r2SCAN+rVV10 run on Sb2Te2Se/ZrNBr van der Waals heterostructure finished: binding energy per unit area = 13.50 meV/Å², interlayer distance d = 3.658 angstrom, interface dipole (ID) = 0.03 eV
r2SCAN+rVV10 run on Sc(0001)/ReB2(10−10) stack finished: equilibrium interfacial distance d_0 = 1.90 angstrom
r2SCAN+rVV10 with HSE06 band edges run on tetragonal ZrO2(001)/HfO2(010) (Pbca) finished: valence band discontinuity ΔE_v (positive if higher in ZrO2) = -0.21 eV, conduction band discontinuity ΔE_c (positive if higher in ZrO2) = -0.53 eV
r2SCAN meta-GGA run on Mn incorporated on Al or In sites at the In0.5Al0.5As/InP(001) heterojunction interface, impurity sheet density 1.43×10¹⁴ cm⁻² finished: ΔE (substituting for Al in bulk In0.5Al0.5As, relative to the main interface site) = 0.01 eV
r2SCAN meta-GGA run on amorphous Zr1O1.71N0.19 on Si (remark: a learned potential made the glass; this method failed its lab check) finished: gate dielectric density = 5.186 g/cc, ε_inf (insulator) = 4.748
r2SCAN+rVV10 run on PbZrO3(001) (distorted by relaxation) deposited on NiAl(110) (remark: it rests on a soft mode; this method missed its lab check) finished: static dielectric constant ε_⊥ of the film perpendicular to its plane = 91.4
r2SCAN+rVV10 with HSE06 band edges run on TiN(001)/anatase-structured TiO2(101) stack finished: electron barrier height = 0.08 eV
r2SCAN+rVV10 run on trigonal Si3N4(10-10) deposited on BiTaO4(010) finished: interfacial work of separation = 2.46 J m-2, minimum distance across the interface d_min = 1.60 angstrom, dipole-induced potential shift at the interface = 1.29 eV
HSE06 hybrid DFT run on Pt in place of Ti at the interface of TiSi(010) on Si(110), 1.59×10¹⁴ per cm² (remark: another sort of site lies lower; a nearly equal site gives another shift; an idealized interface; the same calculation in r2SCAN failed its lab check) finished: Schottky barrier height change for electrons relative to the clean interface = -0.01 eV
r2SCAN+rVV10 run on NbIr3(100) deposited on Au(100) finished: interfacial work of separation = 4.03 J m-2, minimum distance across the interface d_min = 2.72 angstrom, work function of NbIr3 minus that of Au = -0.09 eV
r2SCAN+rVV10 with HSE06 band edges run on Ni3B(011) on top of rhombohedral GeTe(11-20) (remark: this method failed a lab check: a barrier's change between two metals on one substrate) finished: electron barrier height = 0.74 eV
r2SCAN+rVV10 with HSE06 band edges run on ZnSe(100)/SrSe(100) finished: valence band discontinuity ΔE_v (positive if higher in ZnSe) = -1.97 eV, conduction band discontinuity ΔE_c (positive if higher in ZnSe) = -2.57 eV
r2SCAN+rVV10 run on CoSi(110) deposited on Lu2Sn2O7(110) finished: minimum distance across the interface d_min = 1.66 angstrom, dipole-induced potential shift at the interface = 1.63 eV
r2SCAN+rVV10 run on Fm-3m LuS(100) on Pm-3m SrTiO3(100) finished: minimum distance across the interface d_min = 2.33 angstrom, dipole-induced potential shift at the interface = -1.49 eV
HSE06 + spin-orbit coupling run on AlAs/Ge on GaAs(110) (remark: this method failed a lab check: barrier for electrons) finished: conduction band discontinuity ΔE_c (positive if higher in Ge) = 0.000 eV [experimental value: the interface of Ge with AlAs: conduction band offset 0.67 eV (in size, average, amorphous or crystalline Ge on AlAs and AlAs on Ge(100), photoemission)]
r2SCAN meta-GGA run on Ga in place of Ge or Si at the interface of NiSi0.5Ge0.5(10-1) on Si0.5Ge0.5(111), 1.88×10¹⁴ per cm² (remark: an idealized interface; this method failed its lab check) finished: ΔE (substituting for Ge in bulk Si0.5Ge0.5, relative to the main interface site) = 0.97 eV, ΔE (substituting for Si in bulk Si0.5Ge0.5, relative to the main interface site) = 0.91 eV, ΔE (replacing Si in Si0.5Ge0.5 atomic layer 6, with respect to the main interface site) = 0.89 eV, energy on the Si site in the third Si0.5Ge0.5 atomic layer relative to the main interface site = 0.77 eV, ΔE vs. main interface site (Si site, Si0.5Ge0.5 atomic layer 1) = 0.54 eV, ΔE vs. main interface site (Si site, NiSi0.5Ge0.5 atomic layer 1) = 0.00 eV
r2SCAN+rVV10 run on Co(0001)/LaOBr(001) stack finished: equilibrium interfacial distance d_0 = 2.54 angstrom
r2SCAN+rVV10 with HSE06 band edges run on TiO2(110) (P42/mnm)/rhombohedral GeTe(11-20) finished: valence band discontinuity ΔE_v (positive if higher in TiO2) = -3.02 eV, conduction band discontinuity ΔE_c (positive if higher in TiO2) = -0.35 eV
r2SCAN+rVV10 run on Nb5Te4(110) deposited on YMg(110) finished: interfacial work of separation = 1.48 J m-2, minimum distance across the interface d_min = 2.74 angstrom, work function of Nb5Te4 minus that of YMg = 0.16 eV
r2SCAN+rVV10 run on VNi3(112) deposited on LaPd3(111) finished: interfacial work of separation = 3.36 J m-2, minimum distance across the interface d_min = 2.44 angstrom, work function of VNi3 minus that of LaPd3 = 1.33 eV
r2SCAN meta-GGA run on TiB2/AlGaAs2(001) metal-semiconductor junction finished: interface energy per unit area = 2.25 J m-2
r2SCAN+rVV10 with HSE06 band edges run on GaS on SbI3 (remark: this method failed a lab check: barrier for holes) finished: valence band discontinuity ΔE_v (positive if higher in SbI3) = 0.371 eV
r2SCAN+rVV10 run on Ir(111)/polar orthorhombic hafnia-structured ZrO2(110) stack finished: equilibrium interfacial distance d_0 = 2.08 angstrom
r2SCAN+rVV10 run on Im-3m Fe(110) on I4/mmm Ba4As2O(001) (remark: this method failed a lab check: work of separation) finished: interfacial work of separation = 1.39 J m-2
r2SCAN+rVV10 with HSE06 band edges run on TiN(001)/LaOCl(001) stack finished: electron barrier height = 0.56 eV
r2SCAN meta-GGA run on crystalline Zr3Mo electrode on a-HfSiO4, with 2 O/nm² at the interface (remark: a learned potential made the glass; this method failed its lab check) finished: effective work function = 3.839 eV
r2SCAN+rVV10 run on P-1 Mg2V2O7(001) on Fm-3m K2O(111) finished: interfacial work of separation = 0.78 J m-2, minimum distance across the interface d_min = 1.93 angstrom, dipole-induced potential shift at the interface = 2.51 eV
r2SCAN+rVV10 run on TiSi2(010) (Fddd) deposited on hexagonal CdSe(10-10) finished: minimum distance across the interface d_min = 2.61 angstrom, dipole-induced potential shift at the interface = -0.42 eV
r2SCAN meta-GGA run on crystalline ZrAlC2 electrode on a-HfO2 (remark: a learned potential made the glass) finished: electrode work function (WF) after interface cleavage = 3.953 eV, work of separation W_sep without relaxation = 3.289 J m-2
r2SCAN with HSE06 band edges run on CoSi2/AlN(10-10) metal-semiconductor junction (remark: this method failed its lab check) finished: electron barrier height = 2.59 eV, hole barrier height = 3.02 eV
HSE06 + spin-orbit coupling run on Zn0.875Cd0.125Se0.9375Te0.0625/ZnSe0.9375Te0.0625, (001) orientation, at the in-plane lattice constant of GaAs finished: conduction band discontinuity ΔE_c (positive if higher in ZnSe0.9375Te0.0625) = 0.145 eV, valence band discontinuity ΔE_v (positive if higher in Zn0.875Cd0.125Se0.9375Te0.0625) = 0.052 eV, computed band gap of Zn0.875Cd0.125Se0.9375Te0.0625 = 1.983 eV, computed band gap of ZnSe0.9375Te0.0625 = 2.180 eV
r2SCAN+rVV10 with HSE06 band edges run on La2Si2O7(001)/GeS(100) finished: valence band discontinuity ΔE_v (positive if higher in La2Si2O7) = -2.49 eV, conduction band discontinuity ΔE_c (positive if higher in La2Si2O7) = 2.77 eV